Simulation summary

Calculations on [VCl2(H2O)4](aq) (octahedral, quartet) with B3LYP-D4/C-PCM with 12 explicit outer waters yield a mean length of the V–Cl bonds of 2.551 Å, a mean V–O(water) bond distance of 2.170 Å, a number of hydrogen bonds donated to outer-sphere water molecules of 7 and a H-bond count with outer waters (solute as acceptor) of 7.
Calculations on the short-circuited Pt/PbTiO3/Pt heterostructure (tetragonal P4mm film, all layers (001)-oriented) (17 cation planes thick, ending in TiO2, fcc Pt strained to fit the film, abrupt single-domain model, with Hf in place of all the outermost cations at its top interface) with TASK on r2SCAN+rVV10 geometries (remark: not checked against measurements; such voltages were far off in lab checks, mostly with the wrong sign) yield a top-minus-bottom electron barrier asymmetry at D = 0, expressed as a voltage of 0.33 V.